{"formula": "Zr2PtSi2", "sg": "P4/mbm", "xc": "r2SCAN", "density of states within about 0.4 eV of the Fermi level [states/eV per atom]": 0.404}